r²SCAN predicts that HgCu₂GeSe₂S₂ [C2] has a second-order elastic constant C11 of 103 GPa, a second-order elastic constant C12 of 58.8 GPa, a second-order elastic constant C13 of 44.9 GPa, a second-order elastic constant C22 of 92.6 GPa, a second-order elastic constant C23 of 59.1 GPa and a second-order elastic constant C33 of 103 GPa. r²SCAN predicts that SrTeO₃ [P2₁/c] has a second-order elastic constant C11 of 81.0 GPa, a second-order elastic constant C12 of 26.0 GPa, a second-order elastic constant C13 of 15.1 GPa, a second-order elastic constant C22 of 127 GPa, a second-order elastic constant C23 of 22.0 GPa and a second-order elastic constant C33 of 109 GPa. r²SCAN gives NbW4Mo3 [Pmmm] a second-order elastic constant C44 of 160 GPa, a second-order elastic constant C55 of 114 GPa and a second-order elastic constant C66 of 118 GPa. r2SCAN+U predicts that Co₃ZnF₈ [C222] has a second-order elastic constant C44 of 15.8 GPa, a second-order elastic constant C55 of 27.2 GPa and a second-order elastic constant C66 of 24.4 GPa. r²SCAN predicts that MgYCa₂Se₄ [P2/m] has a second-order elastic constant C11 of 110 GPa, a second-order elastic constant C12 of 34.3 GPa, a second-order elastic constant C13 of 41.3 GPa, a second-order elastic constant C22 of 112 GPa, a second-order elastic constant C23 of 41.6 GPa and a second-order elastic constant C33 of 101 GPa. r²SCAN gives RhLaP₂ [R3̄m] a second-order elastic constant C11 of 249 GPa, a second-order elastic constant C12 of 85.8 GPa, a second-order elastic constant C13 of 81.0 GPa, a second-order elastic constant C33 of 173 GPa, a second-order elastic constant C44 of 78.8 GPa and a second-order elastic constant C14 of 40.6 GPa. r2SCAN+U predicts that NiMnIn2O6 [P21/c] has a second-order elastic constant C44 of 91.5 GPa, a second-order elastic constant C55 of 78.5 GPa, a second-order elastic constant C66 of 92.1 GPa, a second-order elastic constant C15 of -5.6 GPa, a second-order elastic constant C25 of -8.0 GPa and a second-order elastic constant C35 of 4.7 GPa. r²SCAN gives PdSb2 [Pa-3] a second-order elastic constant C11 of 176 GPa, a second-order elastic constant C12 of 55.8 GPa and a second-order elastic constant C44 of 26.6 GPa. r²SCAN predicts that PdCa₂Si₂ [C2/m] has a second-order elastic constant C11 of 117 GPa, a second-order elastic constant C12 of 55.1 GPa, a second-order elastic constant C13 of 51.7 GPa, a second-order elastic constant C22 of 133 GPa, a second-order elastic constant C23 of 41.6 GPa and a second-order elastic constant C33 of 122 GPa. r²SCAN predicts that PbB₅O₇F₃ [Cmc2₁] has a second-order elastic constant C11 of 187 GPa, a second-order elastic constant C12 of 5.6 GPa, a second-order elastic constant C13 of 23.1 GPa, a second-order elastic constant C22 of 69.7 GPa, a second-order elastic constant C23 of 9.3 GPa and a second-order elastic constant C33 of 53.2 GPa. r2SCAN+rVV10 gives ScBa₂P₂ [Ibam] a second-order elastic constant C44 of 15.0 GPa, a second-order elastic constant C55 of 18.7 GPa and a second-order elastic constant C66 of 17.3 GPa. r²SCAN gives V6W5Mo [Immm] a second-order elastic constant C44 of 43.9 GPa, a second-order elastic constant C55 of 100 GPa and a second-order elastic constant C66 of 43.5 GPa. r²SCAN gives Zn₃CuCa₃ [C2/m] a second-order elastic constant C46 of 2.1 GPa. r2SCAN+U predicts that Zr₂Fe₂Ca₃SiO₁₂ [I4₁/acd] has a second-order elastic constant C11 of 231 GPa, a second-order elastic constant C12 of 69.9 GPa, a second-order elastic constant C13 of 78.9 GPa, a second-order elastic constant C33 of 232 GPa, a second-order elastic constant C44 of 59.6 GPa and a second-order elastic constant C66 of 52.6 GPa. r²SCAN gives Ga₉Co₃Tm₂ [Cmcm] a second-order elastic constant C11 of 238 GPa, a second-order elastic constant C12 of 98.8 GPa, a second-order elastic constant C13 of 57.0 GPa, a second-order elastic constant C22 of 237 GPa, a second-order elastic constant C23 of 65.3 GPa and a second-order elastic constant C33 of 218 GPa. r²SCAN gives Ag₃F [P2₁/m] a second-order elastic constant C44 of 25.2 GPa, a second-order elastic constant C55 of 22.3 GPa, a second-order elastic constant C66 of 12.2 GPa, a second-order elastic constant C15 of -9.9 GPa, a second-order elastic constant C25 of -12.8 GPa and a second-order elastic constant C35 of -8.8 GPa. r2SCAN+rVV10 gives C₁₄H₁₆CdN₂O₆ [P2₁/c] a second-order elastic constant C44 of 2.5 GPa, a second-order elastic constant C55 of 11.4 GPa, a second-order elastic constant C66 of 5.9 GPa, a second-order elastic constant C15 of 13.4 GPa, a second-order elastic constant C25 of 3.5 GPa and a second-order elastic constant C35 of 7.2 GPa. r²SCAN predicts that RhMnLaSi₂ [I4̄m2] has a second-order elastic constant C11 of 206 GPa, a second-order elastic constant C12 of 75.4 GPa, a second-order elastic constant C13 of 79.0 GPa, a second-order elastic constant C33 of 184 GPa, a second-order elastic constant C44 of 91.8 GPa and a second-order elastic constant C66 of 78.9 GPa. r²SCAN predicts that ScWN3 [P21/m] has a second-order elastic constant C44 of 101 GPa, a second-order elastic constant C55 of 46.6 GPa, a second-order elastic constant C66 of 55.4 GPa, a second-order elastic constant C15 of -15.2 GPa, a second-order elastic constant C25 of 19.4 GPa and a second-order elastic constant C35 of 3.4 GPa. r²SCAN predicts that CrCoIr2 [Pmmn] has a second-order elastic constant C11 of 457 GPa, a second-order elastic constant C12 of 105 GPa, a second-order elastic constant C13 of 132 GPa, a second-order elastic constant C22 of 408 GPa, a second-order elastic constant C23 of 173 GPa and a second-order elastic constant C33 of 439 GPa. r²SCAN gives Zn₄Cu₈Sr [I4/mmm] a second-order elastic constant C11 of 154 GPa, a second-order elastic constant C12 of 42.3 GPa, a second-order elastic constant C13 of 65.5 GPa, a second-order elastic constant C33 of 192 GPa, a second-order elastic constant C44 of 20.5 GPa and a second-order elastic constant C66 of 30.7 GPa. r²SCAN predicts that MgLaCa [P4/nmm] has a second-order elastic constant C11 of 39.8 GPa, a second-order elastic constant C12 of 15.0 GPa, a second-order elastic constant C13 of 20.0 GPa, a second-order elastic constant C33 of 33.6 GPa, a second-order elastic constant C44 of 26.3 GPa and a second-order elastic constant C66 of 24.5 GPa. r²SCAN gives SnRhSbO₆ [P4₂nm] a second-order elastic constant C11 of 267 GPa, a second-order elastic constant C12 of 202 GPa, a second-order elastic constant C13 of 153 GPa, a second-order elastic constant C33 of 488 GPa, a second-order elastic constant C44 of 102 GPa and a second-order elastic constant C66 of 218 GPa. r²SCAN gives La6Ag5 [Immm] a second-order elastic constant C44 of 10.5 GPa, a second-order elastic constant C55 of 10.3 GPa and a second-order elastic constant C66 of 11.8 GPa.